{"compound": "GaIrLaN", "space_group": "P4/nmm, tetragonal", "method": "HSE", "bulk modulus B [GPa]": 140}
{"compound": "GaCu2BS4", "space_group": "I-4, tetragonal", "system": "+1.5% uniaxial strain along [100]", "method": "GGA-PBEsol", "lowest optical-branch frequency at the BZ center (negative for an imaginary mode) [1/cm]": 86.11}